Compound  Symmetry  Case  Theory  Remark  Result
zincblende SiGe  F-43m, cubic  interstitial P diffusion, an ordered alloy, path: the lowest for long-range travel, charge +1  DD-r2SCAN  a rival form or path lies close; not checked against measurements  migration volume (positive if pressure raises the barrier) -3.4 Å³; slope of the migration barrier with tensile biaxial strain in the (001) plane (minimum over orientations) -14 meV/%; slope of the migration barrier with tensile biaxial strain in the (001) plane (maximum over orientations) 78 meV/%; slope of the migration barrier with tensile strain under uniaxial stress along [110] (minimum over orientations) -75 meV/%; slope of the migration barrier with tensile strain under uniaxial stress along [110] (maximum over orientations) 96 meV/%
HfZrO4  Pc, monoclinic  interstitial Zn diffusion, an ordered alloy, path: the lowest for long-range travel along one line, charge 0  r2SCAN meta-GGA  a rival form or path lies close; not checked against measurements  migration volume (positive if pressure raises the barrier) 4.3 Å³; slope of the migration barrier with tensile biaxial strain in the (001) plane -151 meV/%; slope of the migration barrier with tensile strain under uniaxial stress along [100] -112 meV/%
zincblende GaAs  -  interstitial F diffusion, path: the lowest for long-range travel, charge -1  r2SCAN meta-GGA  this method missed its lab check  migration volume (positive if pressure raises the barrier) 0.9 Å³; slope of the migration barrier with tensile biaxial strain in the (001) plane -5 meV/%; slope of the migration barrier with tensile strain under uniaxial stress along [110] (minimum over orientations) -29 meV/%; slope of the migration barrier with tensile strain under uniaxial stress along [110] (maximum over orientations) 24 meV/%
diamond cubic Si  -  diffusion of Si-site N via Si vacancies, path: the lowest for long-range travel, charge 0  r2SCAN meta-GGA  this method missed its lab check  migration volume (positive if pressure raises the barrier) 13.0 Å³; slope of the migration barrier with tensile biaxial strain in the (001) plane (minimum over orientations) -129 meV/%; slope of the migration barrier with tensile biaxial strain in the (001) plane (maximum over orientations) -81 meV/%; slope of the migration barrier with tensile strain under uniaxial stress along [110] (minimum over orientations) -199 meV/%; slope of the migration barrier with tensile strain under uniaxial stress along [110] (maximum over orientations) 123 meV/%
Cu  Fm-3m, cubic  diffusion of Cu-site Cr via Cu vacancies, path: the lowest for long-range travel  r2SCAN meta-GGA  a rival form or path lies close; the same calculation in PBEsol missed its lab check  migration volume (positive if pressure raises the barrier) 1.7 Å³; slope of the migration barrier with tensile biaxial strain in the (111) plane (minimum over orientations) -28 meV/%; slope of the migration barrier with tensile biaxial strain in the (111) plane (maximum over orientations) -17 meV/%; slope of the migration barrier with tensile strain under uniaxial stress along [100] (minimum over orientations) -62 meV/%; slope of the migration barrier with tensile strain under uniaxial stress along [100] (maximum over orientations) 36 meV/%
bixbyite In2O3  Ia-3, cubic  diffusion of In-site Sn via In vacancies, path: the lowest for long-range travel, charge -2  r2SCAN meta-GGA  a rival form or path lies close; not checked against measurements  migration volume (positive if pressure raises the barrier) 1.4 Å³; slope of the migration barrier with tensile biaxial strain in the (001) plane (minimum over orientations) -128 meV/%; slope of the migration barrier with tensile biaxial strain in the (001) plane (maximum over orientations) 98 meV/%; slope of the migration barrier with tensile strain under uniaxial stress along [110] (minimum over orientations) -54 meV/%; slope of the migration barrier with tensile strain under uniaxial stress along [110] (maximum over orientations) 75 meV/%
CuAu-I ordered InGaAs2  P-4m2  Cl migration by the interstitial mechanism, an ordered alloy, path: the lowest for long-range travel within one plane, charge +1  HSE06 hybrid DFT  a rival form or path lies close; not checked against measurements  migration volume (positive if pressure raises the barrier) 3.0 Å³; slope of the migration barrier with tensile biaxial strain in the (001) plane -50 meV/%; slope of the migration barrier with tensile strain under uniaxial stress along [100] of the tetragonal cell (minimum over orientations) -79 meV/%; slope of the migration barrier with tensile strain under uniaxial stress along [100] of the tetragonal cell (maximum over orientations) 29 meV/%
cubic diamond (C)  -  interstitial Hf diffusion, path: the lowest for long-range travel, charge 0  HSE06 hybrid DFT  a rival form or path lies close; the same calculation in r2SCAN missed its lab check  migration volume (positive if pressure raises the barrier) 1.5 Å³; slope of the migration barrier with tensile biaxial strain in the (001) plane (minimum over orientations) -106 meV/%; slope of the migration barrier with tensile biaxial strain in the (001) plane (maximum over orientations) -22 meV/%; slope of the migration barrier with tensile strain under uniaxial stress along [110] (minimum over orientations) -483 meV/%; slope of the migration barrier with tensile strain under uniaxial stress along [110] (maximum over orientations) 462 meV/%
rutile SnO2  P42/mnm  Cl migration by the interstitial mechanism, path: the lowest for long-range travel along one line, charge +1  GGA-PBEsol  a rival form or path lies close; not checked against measurements  migration volume (positive if pressure raises the barrier) -0.3 Å³; slope of the migration barrier with tensile biaxial strain in the (001) plane -99 meV/%; slope of the migration barrier with tensile strain under uniaxial stress along [100] (minimum over orientations) -49 meV/%; slope of the migration barrier with tensile strain under uniaxial stress along [100] (maximum over orientations) 10 meV/%
hexagonal close-packed Ru  -  interstitial H diffusion, path: the lowest for long-range travel along one line  RPBE  the same calculation in PBEsol missed its lab check  migration volume (positive if pressure raises the barrier) 1.1 Å³; slope of the migration barrier with tensile biaxial strain in the (001) plane -71 meV/%; slope of the migration barrier with tensile strain under uniaxial stress along [100] -26 meV/%
4H-SiC  P63mc, hexagonal  interstitial Sn diffusion, path: the lowest for long-range travel within one plane, charge +2  HSE06 hybrid DFT  a rival form or path lies close; not checked against measurements  migration volume (positive if pressure raises the barrier) 2.1 Å³; slope of the migration barrier with tensile biaxial strain in the (001) plane -213 meV/%; slope of the migration barrier with tensile strain under uniaxial stress along [100] (minimum over orientations) -158 meV/%; slope of the migration barrier with tensile strain under uniaxial stress along [100] (maximum over orientations) 64 meV/%
C54-TiSi2  -  diffusion of Ti-site Nb via Ti vacancies, path: the lowest for long-range travel  GGA-PBEsol  a rival form or path lies close; not checked against measurements  migration volume (positive if pressure raises the barrier) 8.7 Å³; slope of the migration barrier with tensile biaxial strain in the (001) plane -119 meV/%; slope of the migration barrier with tensile strain under uniaxial stress along [100] -26 meV/%
fcc Ir  -  diffusion of Ir-site Si via Ir vacancies, path: the lowest for long-range travel  r2SCAN meta-GGA  the same calculation in PBEsol missed its lab check  migration volume (positive if pressure raises the barrier) 3.0 Å³; slope of the migration barrier with tensile biaxial strain in the (111) plane (minimum over orientations) -164 meV/%; slope of the migration barrier with tensile biaxial strain in the (111) plane (maximum over orientations) -15 meV/%; slope of the migration barrier with tensile strain under uniaxial stress along [100] (minimum over orientations) -108 meV/%; slope of the migration barrier with tensile strain under uniaxial stress along [100] (maximum over orientations) 8 meV/%
Rh  Fm-3m, cubic  diffusion of Rh-site Ga via Rh vacancies, path: the lowest for long-range travel  RPBE  the same calculation in PBEsol missed its lab check  migration volume (positive if pressure raises the barrier) 2.4 Å³; slope of the migration barrier with tensile biaxial strain in the (111) plane (minimum over orientations) -71 meV/%; slope of the migration barrier with tensile biaxial strain in the (111) plane (maximum over orientations) -34 meV/%; slope of the migration barrier with tensile strain under uniaxial stress along [100] (minimum over orientations) -97 meV/%; slope of the migration barrier with tensile strain under uniaxial stress along [100] (maximum over orientations) 27 meV/%
α-quartz SiO2  -  diffusion of O-site N via O vacancies, path: the lowest for long-range travel along one line, charge -1  r2SCAN meta-GGA  a rival form or path lies close; not checked against measurements  migration volume (positive if pressure raises the barrier) -7.2 Å³; slope of the migration barrier with tensile biaxial strain in the (001) plane 87 meV/%; slope of the migration barrier with tensile strain under uniaxial stress along [100] (minimum over orientations) -16 meV/%; slope of the migration barrier with tensile strain under uniaxial stress along [100] (maximum over orientations) 127 meV/%
Au  Fm-3m, cubic  diffusion of Au-site vanadium via Au vacancies, path: the lowest for long-range travel  r2SCAN meta-GGA  a doubtful electronic state; the same calculation in PBEsol missed its lab check  migration volume (positive if pressure raises the barrier) 3.8 Å³; slope of the migration barrier with tensile biaxial strain in the (111) plane (minimum over orientations) -23 meV/%; slope of the migration barrier with tensile biaxial strain in the (111) plane (maximum over orientations) -17 meV/%; slope of the migration barrier with tensile strain under uniaxial stress along [100] (minimum over orientations) -59 meV/%; slope of the migration barrier with tensile strain under uniaxial stress along [100] (maximum over orientations) 26 meV/%
bcc Nb  -  interstitial B diffusion, path: the lowest for long-range travel  GGA-PBEsol  an unconfirmed saddle; this method missed its lab check  migration volume (positive if pressure raises the barrier) 0.3 Å³
face-centered cubic Pt  -  interstitial N diffusion, path: the lowest for long-range travel  RPBE  the same calculation in PBEsol missed its lab check  migration volume (positive if pressure raises the barrier) 2.0 Å³; slope of the migration barrier with tensile biaxial strain in the (111) plane (minimum over orientations) -102 meV/%; slope of the migration barrier with tensile biaxial strain in the (111) plane (maximum over orientations) 8 meV/%; slope of the migration barrier with tensile strain under uniaxial stress along [100] (minimum over orientations) -44 meV/%; slope of the migration barrier with tensile strain under uniaxial stress along [100] (maximum over orientations) 73 meV/%
baddeleyite-type HfO2  -  diffusion of O-site F via O vacancies, path: the lowest for long-range travel within one plane, charge +3  GGA-PBEsol  the pair may not be bound; a rival form or path lies close; not checked against measurements  migration volume (positive if pressure raises the barrier) -2.7 Å³; slope of the migration barrier with tensile biaxial strain in the (001) plane 16 meV/%; slope of the migration barrier with tensile strain under uniaxial stress along [100] 3 meV/%
β-Si3N4  P63/m, hexagonal  diffusion of N-site S via N vacancies, path: the lowest for long-range travel, charge +2  r2SCAN meta-GGA  a rival form or path lies close; not checked against measurements  migration volume (positive if pressure raises the barrier) 2.5 Å³; slope of the migration barrier with tensile biaxial strain in the (001) plane -215 meV/%; slope of the migration barrier with tensile strain under uniaxial stress along [100] (minimum over orientations) -257 meV/%; slope of the migration barrier with tensile strain under uniaxial stress along [100] (maximum over orientations) 155 meV/%
α-GaN  -  diffusion of Ga-site La via Ga vacancies, path: the lowest for long-range travel within one plane, charge -3  HSE06 hybrid DFT  a rival form or path lies close; not checked against measurements  migration volume (positive if pressure raises the barrier) 2.8 Å³; slope of the migration barrier with tensile biaxial strain in the (001) plane -111 meV/%; slope of the migration barrier with tensile strain under uniaxial stress along [100] (minimum over orientations) -75 meV/%; slope of the migration barrier with tensile strain under uniaxial stress along [100] (maximum over orientations) -17 meV/%
monoclinic Ga2O3  -  interstitial Cu diffusion, path: the lowest for long-range travel along one line, charge +2  GGA-PBEsol  a rival form or path lies close; not checked against measurements  migration volume (positive if pressure raises the barrier) -1.2 Å³
bcc W  -  diffusion of W-site Ru via W vacancies, path: the lowest for long-range travel  GGA-PBEsol  this method missed its lab check  migration volume (positive if pressure raises the barrier) 0.3 Å³; slope of the migration barrier with tensile biaxial strain in the (110) plane (minimum over orientations) -82 meV/%; slope of the migration barrier with tensile biaxial strain in the (110) plane (maximum over orientations) 42 meV/%; slope of the migration barrier with tensile strain under uniaxial stress along [100] (minimum over orientations) -21 meV/%; slope of the migration barrier with tensile strain under uniaxial stress along [100] (maximum over orientations) 7 meV/%
m-ZrO2  -  interstitial La diffusion, path: the lowest for long-range travel along one line, charge +3  r2SCAN meta-GGA  a rival form or path lies close; not checked against measurements  migration volume (positive if pressure raises the barrier) -4.8 Å³; slope of the migration barrier with tensile biaxial strain in the (001) plane 169 meV/%; slope of the migration barrier with tensile strain under uniaxial stress along [100] 64 meV/%
Ag  Fm-3m, cubic  diffusion of Ag-site Ti via Ag vacancies, path: the lowest for long-range travel  r2SCAN meta-GGA  a rival form or path lies close; a doubtful electronic state; the same calculation in PBEsol missed its lab check  migration volume (positive if pressure raises the barrier) 2.5 Å³; slope of the migration barrier with tensile biaxial strain in the (111) plane (minimum over orientations) -35 meV/%; slope of the migration barrier with tensile biaxial strain in the (111) plane (maximum over orientations) 0 meV/%; slope of the migration barrier with tensile strain under uniaxial stress along [100] (minimum over orientations) -48 meV/%; slope of the migration barrier with tensile strain under uniaxial stress along [100] (maximum over orientations) 20 meV/%
anatase (TiO2)  -  interstitial F diffusion, path: the lowest for long-range travel within one plane, charge +1  r2SCAN meta-GGA  a rival form or path lies close; not checked against measurements  migration volume (positive if pressure raises the barrier) 0.6 Å³; slope of the migration barrier with tensile biaxial strain in the (001) plane -41 meV/%; slope of the migration barrier with tensile strain under uniaxial stress along [100] (minimum over orientations) -28 meV/%; slope of the migration barrier with tensile strain under uniaxial stress along [100] (maximum over orientations) -5 meV/%
wurtzite AlN  P63mc, hexagonal  diffusion of N-site P via N vacancies, path: the lowest for long-range travel within one plane, charge +1  r2SCAN meta-GGA  a rival form or path lies close; not checked against measurements  migration volume (positive if pressure raises the barrier) 4.7 Å³; slope of the migration barrier with tensile biaxial strain in the (001) plane -21 meV/%; slope of the migration barrier with tensile strain under uniaxial stress along [100] (minimum over orientations) -47 meV/%; slope of the migration barrier with tensile strain under uniaxial stress along [100] (maximum over orientations) 53 meV/%
Mo  Im-3m, cubic  diffusion of Mo-site Re via Mo vacancies, path: the lowest for long-range travel  GGA-PBEsol  a rival form or path lies close; this method missed its lab check  migration volume (positive if pressure raises the barrier) -0.1 Å³; slope of the migration barrier with tensile biaxial strain in the (110) plane (minimum over orientations) -25 meV/%; slope of the migration barrier with tensile biaxial strain in the (110) plane (maximum over orientations) 29 meV/%; slope of the migration barrier with tensile strain under uniaxial stress along [100] 1 meV/%
zinc-blende InP  F-43m  B migration by the interstitial mechanism, path: the lowest for long-range travel, charge +1  GGA-PBEsol  a rival form or path lies close; the same calculation in r2SCAN missed its lab check  migration volume (positive if pressure raises the barrier) -3.2 Å³; slope of the migration barrier with tensile biaxial strain in the (001) plane (minimum over orientations) -13 meV/%; slope of the migration barrier with tensile biaxial strain in the (001) plane (maximum over orientations) 61 meV/%; slope of the migration barrier with tensile strain under uniaxial stress along [110] (minimum over orientations) -6 meV/%; slope of the migration barrier with tensile strain under uniaxial stress along [110] (maximum over orientations) 51 meV/%
zincblende BN  -  interstitial Co diffusion, path: the lowest for long-range travel, charge 0  HSE06 hybrid DFT  a rival form or path lies close; not checked against measurements  migration volume (positive if pressure raises the barrier) -1.1 Å³; slope of the migration barrier with tensile biaxial strain in the (001) plane (minimum over orientations) 26 meV/%; slope of the migration barrier with tensile biaxial strain in the (001) plane (maximum over orientations) 81 meV/%; slope of the migration barrier with tensile strain under uniaxial stress along [110] (minimum over orientations) -99 meV/%; slope of the migration barrier with tensile strain under uniaxial stress along [110] (maximum over orientations) 181 meV/%
InGaZnO4  P2/m, monoclinic  interstitial Na diffusion, with its cations ordered, path: the lowest for long-range travel along one line, charge +1  HSE06 hybrid DFT  a rival form or path lies close; not checked against measurements  migration volume (positive if pressure raises the barrier) 6.3 Å³; slope of the migration barrier with tensile biaxial strain in the (001) plane 50 meV/%; slope of the migration barrier with tensile strain under uniaxial stress along [100] -36 meV/%
hcp Co  -  diffusion of Co-site Mg via Co vacancies, path: the lowest for long-range travel  GGA-PBEsol  a rival form or path lies close; the same calculation in RPBE missed its lab check  migration volume (positive if pressure raises the barrier) 1.3 Å³; slope of the migration barrier with tensile biaxial strain in the (001) plane -6 meV/%; slope of the migration barrier with tensile strain under uniaxial stress along [100] (minimum over orientations) -43 meV/%; slope of the migration barrier with tensile strain under uniaxial stress along [100] (maximum over orientations) 59 meV/%